{"compound": "LiYZrON₂", "space_group": "Imm2", "method": "r²SCAN+rVV10", "shear modulus [GPa]": 81, "Young's modulus [GPa]": 206}
{"compound": "Hf2I3Br3", "space_group": "P-62m", "method": "r²SCAN", "shear modulus [GPa]": 5, "Young's modulus [GPa]": 11}
{"compound": "perovskite SrIrO₃", "space_group": "Pnma", "method": "r²SCAN", "shear modulus [GPa]": 64, "Young's modulus [GPa]": 172}
{"compound": "MnCoAl₂", "space_group": "R-3m", "method": "r²SCAN", "shear modulus [GPa]": 71, "Young's modulus [GPa]": 176}
{"compound": "perovskite KNiF₃", "experimental value": "shear modulus = 45.6 GPa (perovskite, 298 K, Hill average of measured single-crystal constants, ultrasonic pulse)", "method": "r²SCAN+U", "shear modulus [GPa]": 46, "Young's modulus [GPa]": 117}
{"compound": "Nb₄MnC₄", "space_group": "I4/m", "method": "r²SCAN", "shear modulus [GPa]": 138, "Young's modulus [GPa]": 337}
{"compound": "K₂TaNb₃O₁₁", "space_group": "P1", "method": "r²SCAN", "shear modulus [GPa]": 49, "Young's modulus [GPa]": 134}
{"compound": "Ga₂Mo₄O₉", "space_group": "P-3c1", "method": "r²SCAN+U", "shear modulus [GPa]": 83, "Young's modulus [GPa]": 219}
{"compound": "HfN", "space_group": "P63/mmc", "experimental value": "HfN (NaCl type, Fm-3m): Young's modulus = 464 GPa; HfN (cubic, Fm-3m): shear modulus = 202 GPa", "method": "r²SCAN", "shear modulus [GPa]": 179, "Young's modulus [GPa]": 441}
{"compound": "MnPd₂", "space_group": "P-3m1", "method": "r²SCAN", "shear modulus [GPa]": 55, "Young's modulus [GPa]": 147}
{"compound": "MnNb₁₁O₁₂", "space_group": "I4/mmm", "method": "r²SCAN", "shear modulus [GPa]": 141, "Young's modulus [GPa]": 355}
{"compound": "Mn₂O₃", "space_group": "R-3", "method": "r²SCAN+U", "shear modulus [GPa]": 68, "Young's modulus [GPa]": 182}
{"compound": "Ca₃Sn", "space_group": "Pm-3m", "method": "GGA-PBEsol", "shear modulus [GPa]": 28, "Young's modulus [GPa]": 66}
{"compound": "delafossite CuCoO₂", "space_group": "R-3m", "method": "r²SCAN+U", "shear modulus [GPa]": 74.4, "Young's modulus [GPa]": 199}
{"compound": "Rh₃Sn", "space_group": "Pm-3m", "method": "r²SCAN", "shear modulus [GPa]": 73, "Young's modulus [GPa]": 197}
{"compound": "ZrOs₃", "space_group": "Pm-3m", "method": "r²SCAN", "shear modulus [GPa]": 115, "Young's modulus [GPa]": 306}
{"compound": "WFeB", "space_group": "Pnma", "method": "r²SCAN", "shear modulus [GPa]": 177, "Young's modulus [GPa]": 440}
{"compound": "BaPoO₃", "space_group": "R3c", "method": "r²SCAN", "shear modulus [GPa]": 23, "Young's modulus [GPa]": 62}
{"compound": "CuSi2P3", "space_group": "Imm2", "system": "no spin", "method": "r²SCAN", "shear modulus [GPa]": 63.9, "Young's modulus [GPa]": 160}
{"compound": "Ta₂V₄InSn", "space_group": "P4/mmm", "method": "r²SCAN", "shear modulus [GPa]": 70, "Young's modulus [GPa]": 181}
{"compound": "FeCo₄Pt", "space_group": "P-6", "method": "r²SCAN", "shear modulus [GPa]": 42, "Young's modulus [GPa]": 117}
{"compound": "CsNa₂YAl₂V₈Si₁₄O₄₆", "space_group": "P1", "method": "r²SCAN+U+rVV10", "shear modulus [GPa]": 18, "Young's modulus [GPa]": 43}
{"compound": "CuNiPd₃Se₄", "space_group": "P2₁", "method": "r²SCAN", "shear modulus [GPa]": 23, "Young's modulus [GPa]": 62}
{"compound": "AgPF₆", "space_group": "Fm-3m", "method": "r²SCAN", "shear modulus [GPa]": 5, "Young's modulus [GPa]": 14}